Calculated properties

| formula | space group | system | theory | remark | result | lab value |
|---|---|---|---|---|---|---|
| triclinic ordered PtSe1.6Te0.4 | P-1 | - | r²SCAN+D3(BJ) | - | unit-cell parameter a 3.798 Å; cell length b 8.414 Å; c lattice constant 11.08 Å | - |
| monoclinic Cu5Sb | C2/m | Pb_Sb center, 1 in 6 | r²SCAN | - | unit-cell parameter a 8.190 Å; cell length b 3.769 Å; c lattice constant 5.482 Å; mean dopant-site bond length (CN = 12) 2.758 Å; change in average atomic volume 0.633 % | - |
| Ta4AlSi | P4/mcc | Nb substituting for Ta, 1 in 16 | r²SCAN | - | unit-cell parameter a 6.250 Å; c lattice constant 5.094 Å; mean dopant-site bond length (CN = 5) 2.698 Å; change in average atomic volume 0.133 % | - |
| hexagonal Al3RhTa2 | P6_3/mmc | Nb_Ta center, 1 in 12 | r²SCAN | - | unit-cell parameter a 5.150 Å; c lattice constant 7.953 Å; mean dopant-site bond length (CN = 16) 2.999 Å; change in average atomic volume 0.112 % | - |
| Bi2SbGaTe6 | - | 2D form | r²SCAN | - | unit-cell parameter a 4.238 Å; cell length b 7.483 Å; vertical height h between the lowest and highest atoms 7.584 Å | - |
| PbSi4Ge4C | P1 | - | PBEsol | doubtful: the k-mesh, or the interpolation on it, may be too coarse | unit-cell parameter a 3.781 Å; cell length b 5.481 Å | - |
| Nb2C | Pnnm | - | r²SCAN | - | unit-cell parameter a 4.935 Å; cell length b 5.529 Å; c lattice constant 3.078 Å; mass per unit volume 7.823 g/cc; nearest-neighbor distance averaged over all atoms 2.170 Å; mean C–neighbor distance (6 nearest neighbors) 2.200 Å | Nb2C (orthorhombic): density 7.85 g/cm³ (theoretical (fully dense)) |
| KHS | Pmc21 | - | PBEsol | - | unit-cell parameter a 8.451 Å; cell length b 4.666 Å; c lattice constant 9.320 Å; mass per unit volume 1.304 g/cc; nearest-neighbor distance averaged over all atoms 1.954 Å; mean K–neighbor distance (8 nearest neighbors) 3.322 Å | KHS (hexagonal, R-3m): density 1.69 g/cm³ (298 K) |
| A15 IrTi3 | - | Mg_Ir center, 25% Mg | r²SCAN | - | unit-cell parameter a 5.057 Å; mean dopant-site bond length (CN = 12) 2.921 Å; change in average atomic volume 3.767 % | - |
| Sc2Co2Si | C2/m | - | r²SCAN | - | unit-cell parameter a 6.333 Å; cell length b 7.826 Å; c lattice constant 3.756 Å | - |
| CsCl-type ZnY | - | Al_Zn center, 1 in 16 | r²SCAN | - | unit-cell parameter a 3.569 Å; mean dopant-site bond length (CN = 8) 3.121 Å; change in average atomic volume 0.215 % | - |
| orthorhombic Co3Mo2Si4 | Imm2 | - | r²SCAN | - | unit-cell parameter a 3.846 Å; cell length b 11.59 Å; c lattice constant 5.466 Å; mass per unit volume 6.556 g/cc; nearest-neighbor distance averaged over all atoms 2.340 Å; mean Co–neighbor distance (8 nearest neighbors) 2.363 Å | - |
| tetragonal Al2Co3Mn | P4/mmm | Ge_Al center, 1 in 8 | r²SCAN | - | unit-cell parameter a 2.859 Å; c lattice constant 8.480 Å; mean dopant-site bond length (CN = 8) 2.441 Å; change in average atomic volume 0.465 % | - |
| Au2Ag7 | P-31m | - | r²SCAN | - | unit-cell parameter a 5.024 Å; c lattice constant 7.131 Å; mass per unit volume 12.24 g/cc; nearest-neighbor distance averaged over all atoms 2.893 Å; mean Au–neighbor distance (12 nearest neighbors) 2.909 Å | - |
| rhombohedral ZnNi4 | R-3m | - | PBEsol | - | unit-cell parameter a 2.496 Å; c lattice constant 30.09 Å | - |
| chalcopyrite AgInSe2 | I-42d | Hg substituting for In, 1 in 10 | r²SCAN | - | unit-cell parameter a 6.132 Å; c lattice constant 11.92 Å; mean dopant-site bond length (CN = 4) 2.662 Å; change in average atomic volume -0.219 % | - |
| tetragonal Ga2PdSc3 | P4/mmm | - | r²SCAN | - | unit-cell parameter a 3.339 Å; c lattice constant 9.902 Å; mass per unit volume 5.726 g/cc; nearest-neighbor distance averaged over all atoms 2.874 Å; mean Ga–neighbor distance (14 nearest neighbors) 3.081 Å | - |
| monoclinic Ni2Pt3Fe4Mn | C2/m | Co_Ni center, 1 in 6 | r²SCAN | doubtful: the cells may differ in a second way, such as a distortion that only some of them made, so their differences needn't come from the stated change | unit-cell parameter a 8.127 Å; cell length b 3.836 Å; c lattice constant 8.503 Å; mean dopant-site bond length (CN = 12) 2.643 Å; change in average atomic volume 0.455 % | - |
| hexagonal Nb2TaCN2 | P-6m2 | - | r²SCAN | - | unit-cell parameter a 3.008 Å; c lattice constant 16.55 Å | - |
| monoclinic ordered ZnS0.125Se0.5Te0.375 | Pm | - | r²SCAN | - | unit-cell parameter a 7.096 Å; cell length b 4.100 Å; c lattice constant 13.46 Å | - |
| triclinic Cd4Mg3Se2Te5 | P1 | Ga_Cd center (site 1 of 4), 1 in 8 | r²SCAN | - | unit-cell parameter a 4.524 Å; cell length b 7.800 Å; c lattice constant 13.45 Å; mean dopant-site bond length (CN = 4) 2.788 Å; change in average atomic volume -0.095 % | - |
| tetragonal ZnPt2Fe | P4/mmm | - | PBEsol | - | unit-cell parameter a 2.766 Å; c lattice constant 7.165 Å; mass per unit volume 15.50 g/cc; nearest-neighbor distance averaged over all atoms 2.644 Å; shortest nearest-neighbor distance 2.637 Å | - |
| tetragonal IrBa2O4 | I4/mmm | Sc_Ir center, 1 in 5 | PBEsol | - | unit-cell parameter a 4.000 Å; c lattice constant 13.25 Å; mean dopant-site bond length (CN = 6) 2.090 Å; change in average atomic volume 0.845 % | - |
| orthorhombic CoHfSi | Pnma | W_Hf center, 25% W | r²SCAN | - | unit-cell parameter a 6.259 Å; cell length b 3.727 Å; c lattice constant 7.031 Å; mean dopant-site bond length (CN = 16) 2.898 Å; change in average atomic volume -3.844 % | - |